Simulation summary

* gas-phase reaction LaCp3(SMe2) → LaCp3 + Me2S: a collision-limit estimate on ωB97M-V//PBE0-D3(BJ) (remark: not checked against measurements) upper bound on log10(k∞/s⁻¹) at 200 °C 10.3, upper bound on log10(k∞/s⁻¹) at 300 °C 11.7, upper bound on log10(k∞/s⁻¹) at 400 °C 12.6
* bare bixbyite Y2O3(111), ligand transfer O* + SOCl2 → O-SOCl* + Cl*, which hands Cl to a top Y atom (originally bonded to 5 O), 1.94 nm² cell: HSE06-D3(BJ)//r2SCAN+rVV10 (remark: not checked against measurements) reactant adsorption energy before reaction (negative means binding) -1.46 eV, ΔE from the separated reactants to the product -2.24 eV
* (2×2)-O_hcp/Ru(0001) at θ_O = 0.25, surface Ru atom (bonded to 9 Ru, and to F of the adsorbate; 1.2 Å below the adsorbate-free surface's top heavy atom; one of 2 alike) beside reacted F2 (split into 2 × F (on Ru)), coverage = 0.99/nm2: RPBE ΔSCF on r2SCAN+rVV10 geometries (remark: its lab check passed, but had no case like this; other products may be lower) Ru 3d5/2 core-level binding energy relative to E_F (calibrated against one experimental peak) 280.06 eV, ΔE_B(Ru 3d5/2) relative to the substrate line 0.06 eV
* crystalline HgI2, molecular crystal, space group Cmc21, 2 formula units per primitive cell: PBE0-D4//rev-vdW-DF2 (remark: the same calculation in rev-vdW-DF2 missed its lab check on differences between like compounds; melting and decomposition are ignored) log10 VP (Pa, 25 °C) -3.6, log10 VP (Pa, 100 °C) -0.3, log10 VP (Pa, 150 °C) 1.2, log10 VP (Pa, 200 °C) 2.4, temperature at which the vapour pressure of the solid reaches 1 Torr 460 K
* amorphous SiO2 with 4.1 OH per nm², reaction [C2H3O2]* + AlMe2(OiPr) → Me* + [C2H3O2]AlMe(OiPr) (AlMe2(OiPr) = isopropoxodimethylaluminium) at a full inhibitor layer of acetic acid (bound by AcOH + OH* → C2H3O2* + H2O; 3.4 per nm²), 1.45 nm² cell, gas at 10 Pa: transition-state theory on optB88-vdW//r2SCAN+rVV10 (remark: not checked against measurements; an unconfirmed saddle; one patch of a glass that a learned potential made; the slab has a lower form; with estimated vibrations) log10 of the surface reaction rate constant relative to the adsorbed state, k in s⁻¹, T = 250 °C -3.1
* O-O dimer formed by self-trapped holes (peroxide, defect charge +2) in a-InGaZnO4 prepared at a cooling rate of 270 K/ps, within a few Å of a VBM O site, initial bond lengths: O–Ga 1.86 Å, O–Zn 1.93 Å, O–In 2.09 Å: DD-PBE0 (remark: a learned potential made the glass; not checked against measurements, and a related check on crystals missed; a single hole may be bound too weakly; one site in one model) effective U parameter (correlation energy) -0.62 eV
* monoclinic zirconium(IV) oxide, tantalum–hydrogen defect pair (Ta_{Zr}–H_{i}), charge 0, C1 symmetry, local vibrational mode: the highest of 3, mainly a stretch of Ta-H: DFT-r2SCAN harmonic wavenumber ν̃ 1883 cm-1, harmonic frequency with the defect's H replaced by D 1339 cm-1
* corundum (aluminum(III) oxide), nitrogen-on-oxygen substitution, q = +5, N relaxed off-site to a vacancy–interstitial-like geometry, no electron–phonon scattering, defect density 1e20 cm⁻³, isotropic average: r2SCAN + T-matrix and Boltzmann transport (remark: this method missed its lab check on dopants that give free carriers) LTC at 300 K with the defect modelled solely by its mass difference ΔM 39.5 W/m·K